First-principles data

* Sr2CaI6 (C2/m): rVV10 E_form -2.03 eV/atom